| Crystal | Case | Theory | Remark | Initial-state O 1s core-level binding energy shift relative to the O average in the defect-free film [eV] | O 1s BE shift (initial state only, same atom, defective minus pristine) [eV] |
|---|---|---|---|---|---|
| amorphous indium gallium zinc oxide with an atomic ratio of In:Ga:Zn = 2:3:1 | O atom (bonded to 2 Ga and 2 Zn; 2.85 Å from the defect) at interstitial H (charge -1; as a hydroxyl; nearest metals Zn at 2.4 Å, Ga at 2.6 Å, In at 2.7 Å, In at 2.8 Å and Ga at 3.0 Å) | r2SCAN | not checked against measurements; a learned potential made the glass; it may ionize in a larger cell; metals trap two of the electrons, and in HSE06 such forms are almost never as stable as charge +1; without the cell's charged background, about 0.2 eV higher per unit of positive charge; with the core hole its sign may differ | 0.30 | -0.25 |
| a-InZnO (In:Zn = 1:3) | O atom (bonded to 2 In and 1 Zn; 2.64 Å from the defect) at an O vacancy (charge +2; the missing O was bonded to 1 In and 3 Zn; nearest metals Zn at 2.2 Å, Zn at 2.2 Å, In at 2.6 Å, Zn at 2.6 Å and Zn at 3.5 Å) | r2SCAN | not checked against measurements; a learned potential made the glass; without the cell's charged background, about 0.2 eV higher per unit of positive charge; with the core hole its sign may differ | 0.32 | 0.49 |